formula & space group & method & remark & shear modulus (Hill average) [GPa] & Young's modulus (Hill average) [GPa] & Poisson's ratio (Hill average) & longitudinal speed of sound in a polycrystal [km/s] & transverse speed of sound in a polycrystal [km/s] & elastic Debye temperature [K] \\
\hline
HfTiNi & Pnma & DFT (PBEsol) & - & 43.26 & 118.3 & 0.367 & 4.584 & 2.099 & 279.1 \\
VZnCd$_2$Sn$_3$ & No. 12 & SevenNet-l3i5 (machine-learned potential) & not the ground state; doubtful: it relaxed to a cell whose proportions differ from the given one's by over 8% & 9.95 & 27.99 & 0.406 & 2.972 & 1.182 & 139.8 \\